1. Zr3Rh (Pm-3n): TM volume per atom 20 Å³/atom
2. NiGa2S4 (I-4): DFT (LDA) volume per atom 19 Å³/atom